DFT results

* CHfNb2 (Cmmm): MVS computed electronic band gap 0.0 eV